formula, functional, valence offset (film less substrate) [eV], conduction offset (film less substrate) [eV]
Fm-3m NaCl(100) on R-3m Ba2NF(10-14), r²SCAN+rVV10 with HSE06 band edges, -4.09, 0.760